Computed values

Within DFT (PBE), GeSnO4 (P21/c) (+0.8% biaxial strain in the (001) plane) is found to have an energy relative to the unstrained structure of 1.273 meV per atom and an avg. in-plane stress (+ = tension) of 2.251 GPa. Within rigid-ion Morse (force field), alpha-lithium aluminate (R-3m) ((0001) in-plane biaxial strain of -1%) is found to have an energy relative to the unstrained structure of 2.661 meV per atom and an avg. in-plane stress (+ = tension) of -5.460 GPa. In₄Cu (I4/mmm) (uniaxial [100] strain of -3%) was studied in PET-OMAD-S (machine-learned potential), where its energy relative to the unstrained structure equals 1.997 meV per atom and its uniaxial stress σ (positive in tension) equals -1.143 GPa. Within PBEsol+D3(BJ), hexagonal zinc sulfide (-1.5% biaxial (0001) strain at constant perpendicular cell length) is found to have an energy relative to the unstrained structure of 6.122 meV per atom and an avg. in-plane stress (+ = tension) of -3.160 GPa. GeSi₇ (I-42m) ((001) in-plane biaxial strain of -1.5%) was studied in GFN1-xTB (tight binding), where its energy relative to the unstrained structure equals 4.169 meV per atom and its avg. in-plane stress (+ = tension) equals -2.028 GPa. Within DFT-LDA, Ti6InPb (P-6m2) (-1% biaxial strain in the (11-20) plane) is found to have an energy relative to the unstrained structure of 2.314 meV per atom and an avg. in-plane stress (+ = tension) of -1.680 GPa. SiGe (R-3m) ((11-20) in-plane biaxial strain of -1.5%) was studied in GFN1-xTB (tight binding), where its energy relative to the unstrained structure equals 4.932 meV per atom and its avg. in-plane stress (+ = tension) equals -2.283 GPa. GaIn₂AsSb₂ (Imm2) (uniaxial [010] strain of +1.5%) was studied in DFT (PBE), where its energy relative to the unstrained structure equals 1.394 meV per atom and its uniaxial stress σ (positive in tension) equals 0.946 GPa. V₂SSe₃ (P3m1) ((0001) in-plane biaxial strain of -2%) was studied in DFT-LDA (remark: doubtful), where its energy relative to the unstrained structure equals 10.45 meV per atom and its avg. in-plane stress (+ = tension) equals -4.112 GPa. Within PET-OMat-S (machine-learned potential), PtIrGeSi (Pm) ((010) in-plane biaxial strain of +1%) is found to have an energy relative to the unstrained structure of 2.034 meV per atom and an avg. in-plane stress (+ = tension) of 2.026 GPa. NbSiC₂ (P3m1) ((11-20) in-plane biaxial strain of -1.2%) was studied in PET-OMat-S (machine-learned potential), where its energy relative to the unstrained structure equals 4.540 meV per atom and its avg. in-plane stress (+ = tension) equals -4.815 GPa. zirconia (Pca2₁) (uniaxial [100] strain of +2.4%) was studied in rigid-ion Morse (force field), where its energy relative to the unstrained structure equals 8.262 meV per atom and its uniaxial stress σ (positive in tension) equals 9.508 GPa. Within DFT-LDA, boron nitride (Fmm2) ((010) in-plane biaxial strain of +2.4%) is found to have an energy relative to the unstrained structure of 34.02 meV per atom and an avg. in-plane stress (+ = tension) of 25.14 GPa. W₄Se₇Te (P3m1) ((0001) in-plane biaxial strain of +3%) was studied in SevenNet-0+D3(BJ) (machine-learned potential), where its energy relative to the unstrained structure equals 23.47 meV per atom and its avg. in-plane stress (+ = tension) equals 5.869 GPa. delta′-dititanium nitride ((100) in-plane biaxial strain of -1%) was studied in PET-MAD-S 1.6 (machine-learned potential), where its energy relative to the unstrained structure equals 3.190 meV per atom and its avg. in-plane stress (+ = tension) equals -4.038 GPa. Within PET-OMAD-S (machine-learned potential), Sn₄Au₃InCu₄ (P4mm) ((001) in-plane biaxial strain of -0.8%) is found to have an energy relative to the unstrained structure of 0.809 meV per atom and an avg. in-plane stress (+ = tension) of -0.885 GPa. Within DFT (PBE), TaSbO₅ (Pm) (uniaxial [010] strain of +1.2%) is found to have an energy relative to the unstrained structure of 3.134 meV per atom and a uniaxial stress σ (positive in tension) of 6.539 GPa. CdZnS2 (P3m1) (+3% biaxial strain in the (10-10) plane) was studied in MACE-MPA-0 (machine-learned potential), where its energy relative to the unstrained structure equals 12.36 meV per atom and its avg. in-plane stress (+ = tension) equals 2.799 GPa. AlGaInP₃ (P3m1) ((0001) in-plane biaxial strain of -2%) was studied in PET-OMAD-S+D3(BJ) (machine-learned potential), where its energy relative to the unstrained structure equals 8.792 meV per atom and its avg. in-plane stress (+ = tension) equals -3.398 GPa. Within rigid-ion Morse (force field), SrTiO3 (P63/mmc) (+2.4% biaxial strain in the (0001) plane) is found to have an energy relative to the unstrained structure of 13.40 meV per atom and an avg. in-plane stress (+ = tension) of 6.838 GPa. Mg₄SeTe₃ (P3m1) ((0001) in-plane biaxial strain of -1%) was studied in PET-MAD-S 1.6 (machine-learned potential), where its energy relative to the unstrained structure equals 1.280 meV per atom and its avg. in-plane stress (+ = tension) equals -0.663 GPa. Within r2SCAN meta-GGA, sinoite (disilicon dinitride oxide) ((010) in-plane biaxial strain of -3%) is found to have an energy relative to the unstrained structure of 23.21 meV per atom and an avg. in-plane stress (+ = tension) of -10.48 GPa. Within SevenNet-0 (machine-learned potential), Cu2TlSe2O10 (C2/m) (+1.5% biaxial strain in the (001) plane) (remark: doubtful: it relaxed to a cell whose proportions differ from the given one's by over 8%) is found to have an energy relative to the unstrained structure of 0.778 meV per atom and an avg. in-plane stress (+ = tension) of 0.489 GPa. GaInSTe (Pm) (+2.4% biaxial (001) strain at constant perpendicular cell length) was studied in DFT (PBE), where its energy relative to the unstrained structure equals 5.083 meV per atom and its avg. in-plane stress (+ = tension) equals 1.195 GPa.